Computed values

r2SCAN run on Zr7Pd16Ga8Bi in Fm-3m finished: energy of formation = -0.68 eV per atom
PBEsol run on Lu2Ni2Ga in Immm finished: energy of formation = -0.61 eV per atom
r²SCAN+rVV10 run on NaYbSe2 in R-3m finished: shear modulus = 25 GPa, Young's modulus = 63 GPa
r2SCAN run on Ca2InN in P63/mmc finished: energy of formation = -0.78 eV per atom
r2SCAN run on ScAl in Cmcm finished: shear modulus = 54 GPa, Young's modulus = 132 GPa
r2SCAN run on InGa2As3 in Cc, (010) facet finished: surface energy = 0.65 J/m²
r2SCAN run on SiPN3 in Cc finished: shear modulus = 117 GPa, Young's modulus = 277 GPa
r2SCAN run on Ru7B3 in P63mc finished: density = 10.83 g/cm³, energy above competing phases = 73 meV/atom, cohesive energy = 6.39 eV/atom, states at Fermi level = 0.81 per eV per atom [measured: density = 10.789 g/cm³ (X-ray)]
r²SCAN+U run on LiFeSi3O8 in P-1 finished: volume = 12.3 Å³ per atom
HSE06 run on Th3AsN3 in R3m finished: calculated least direct gap = 1.61 eV, density = 9.96 g/cm³, energy above competing phases = -1 meV/atom
the study of doping limits (r²SCAN+rVV10, against HSE06's band edges) run on ordered CdGeAs0.5P1.5 in C2 finished: n-type doping limit below the conduction-band bottom = -0.02 eV, p-type doping limit above the valence-band top = -0.10 eV, lower doping limit = -0.10 eV
DD-r²SCANH with spin-orbit coupling run on ordered Mg0.5Zn0.5S in Pna21 finished: calculated band gap = 4.87 eV